Calculated properties

AgAl6 (space group C2/m)
functional: HSE06
E_f: 0.01 eV atom⁻¹

MnKSe2 (space group I-4m2)
functional: optB88-vdW
calculated energy band gap: 0.00 eV

Zn2HgBeMg2Te6 (space group C2)
functional: HSE06
volume: 30.2 A^3/atom

AuPtAg10 (space group Fmmm), (100)-plane biaxial strain: +1.5%
functional: r2SCAN
density of states N(E) averaged over approximately E_F ± 0.4 eV: 0.269 states/eV per atom
energy difference ΔE with respect to the unstrained lattice: 4.000 meV/atom
direction-averaged in-plane stress σ_ip (positive for tension): 2.528 GPa

Sn3Ge3S2Te4 (space group Cm)
functional: optPBE-vdW
remark: doubtful
m_e*: 0.25 m0

Zn4Au4Y2CaSr (space group C2/m), (001)-plane biaxial strain: -1.2%
functional: r2SCAN
lattice parameter a: 16.78 Å
unit cell dimension b: 4.466 Å
cell length c: 7.859 Å
D_calc: 8.541 g/cc
nearest-neighbor distance averaged over all atoms: 2.786 Å
shortest bond length from Zn to its first coordination sphere: 2.592 Å

SiSSe (space group Ima2)
functional: PBEsol+D3
remark: doubtful: it relaxed to a cell whose proportions differ from the given one's by over 8%
volume: 24.5 A^3/atom

Hg3ZnS4 (space group I-42m)
functional: r2SCAN
remark: without LO-TO splitting
highest optical phonon frequency at Γ: 296 1/cm

Ga4In2AuAgLa2 (space group C2)
functional: HSEsol+SOC
density of states N(E) averaged over approximately E_F ± 0.2 eV: 0.245 states/eV per atom

1T-TaSe2 (space group P-3m1)
functional: r2SCAN+D3(BJ)
lowest Γ-point phonon frequency excluding acoustic modes (imaginary reported as negative): 154.4 1/cm

Ge2Sc2S2Te3 (space group R3m)
functional: OFR2
remark: doubtful: it includes the strain energy of another functional's geometry
E_f: -0.88 eV atom⁻¹

Y2C3N6 (space group C2/m), -1.5% biaxial strain in the (001) plane
functional: r2SCAN
remark: without LO-TO splitting
highest optical phonon frequency at Γ: 2116 1/cm

2H-CuYO2, (10-10)-plane biaxial strain: +0.8%
functional: HSE06
calculated energy band gap: 3.99 eV
lab value: unstrained CuYO2 (phase not stated): optical gap = 3.5 eV

Ba2PbSrO4 (space group Cmmm)
functional: LDA
m_e*: 0.57 m0

NbCrBa2S4O2 (space group I4/mmm)
functional: r2SCAN
remark: not the ground state
highest Γ-point phonon frequency of the simulation cell: 687.4 1/cm
largest atomic spin magnetic moment: 2.570 μB

ZnPd2Cr (space group Fmmm)
functional: PBEsol
bulk modulus K: 161 GPa

Cu3Ti (space group P4/mmm)
functional: PBEsol+SOC
remark: doubtful
density of states N(E) averaged over approximately E_F ± 0.4 eV: 1.343 states/eV per atom
largest atomic spin magnetic moment: 0.507 μB
maximum on-site orbital magnetic moment (absolute value): 0.004 μB

InZr5 (space group Cmmm)
functional: SOGGA11
calculated energy band gap: 0.00 eV

Sn2HfGeO8 (space group Cmm2)
functional: PBEsol
lowest Γ-point phonon frequency excluding acoustic modes (imaginary reported as negative): 90.99 1/cm
average ε_∞: 4.672
lattice thermal conductivity (κ_xx + κ_yy + κ_zz)/3 at 300 K: 18.45 W/m-K
directionally averaged lattice thermal conductivity at 300 K without isotope scattering: 18.82 W/m-K
static refractive index n(0) averaged over directions: 2.162

Cd2MgO3 (space group P-3m1)
functional: r2SCAN
lattice parameter a: 3.202 Å
cell length c: 8.027 Å
D_calc: 6.923 g/cc
nearest-neighbor distance averaged over all atoms: 2.249 Å
shortest bond length from Mg to its first coordination sphere: 2.166 Å
largest Mg–ligand distance in the first coordination shell: 2.166 Å

Re5Ga (space group Cmmm), -1.5% biaxial strain in the (100) plane
functional: LAK
density of states N(E) averaged over approximately E_F ± 0.2 eV: 0.812 states/eV per atom

GaIn3N3Sb (space group Pm)
functional: PET-MAD-S 1.6 (machine-learned potential)
isotropic shear modulus μ (Hill approximation): 25.09 GPa
E_Hill: 66.96 GPa
Poisson's ratio (Voigt–Reuss–Hill average): 0.335
v_L (polycrystal): 3.978 km s⁻¹
speed of sound (shear waves, polycrystal): 1.984 km s⁻¹
Θ_D (elastic): 249.1 K

Pb3Mg3Se5Te (space group P3m1), at the lattice parameters of Mg3Cd3Se5Te
functional: r2SCAN
remark: without LO-TO splitting
highest optical phonon frequency at Γ: 330 1/cm

AuPt5 (space group P4/mmm), at p = 5 GPa
functional: TPSS
calculated energy band gap: 0.00 eV

In2SrI4 (space group C2/m), (010)-plane biaxial strain: -2.4%
functional: LDA
calculated energy band gap: 1.97 eV

V3W2 (space group Fmmm), at the lattice parameters of Ta2V3
functional: PBEsol
remark: without LO-TO splitting
highest optical phonon frequency at Γ: 242 1/cm

Si3CGe2 (space group I-4m2)
functional: LDA
remark: without LO-TO splitting
highest optical phonon frequency at Γ: 591 1/cm

HfTi3C3N (space group Amm2)
functional: SevenNet-l3i5 (machine-learned potential)
volume: 10.7 A^3/atom

AuTi2C (space group R-3m)
functional: WC
calculated energy band gap: 0.00 eV

Al6Pt4RhCu (space group I4/mmm)
functional: PET-OMat-S (machine-learned potential)
bulk modulus K: 136 GPa

HfSnS2Te2 (space group P3m1)
functional: rVV10
E_f: -0.70 eV atom⁻¹

Ga4InP5 (space group R3m), -2% [0001] uniaxial strain
functional: HISS
calculated direct gap E_g,dir: 2.233 eV